Simulation summary

clean Mo(110) surface, surface Mo atom (bonded to H and 10 Mo; level with the adsorbate-free surface's top heavy atom; one of 2 alike) beside reacted MeOH (split into CH3O (on Mo) and H (on Mo)), θ = 0.89 nm⁻² / PBEsol ΔSCF on r²SCAN+rVV10 geometries (remark: other products may be lower) / Mo 3d5/2 binding energy (referenced to the Fermi level, calibrated to one measured line): 227.64 eV / molybdenum 3d5/2 core-electron binding energy shift (ΔCEBE) from the same level in the substrate: -0.25 eV